First-principles data

Formula	Method	Remark	Sample-to-sample standard deviation of the ε(+1/-1) charge transition level, each charge state at its most stable site [eV]
H interstitial in amorphous In-Sn-O (In:Sn = 9:1)	HSE06 (relaxed in HSE06)	a learned potential made the glass; not checked against measurements; the RPA puts such levels lower in energy; some of its traps are shallow in r2SCAN, and may ionise in a larger cell	0.06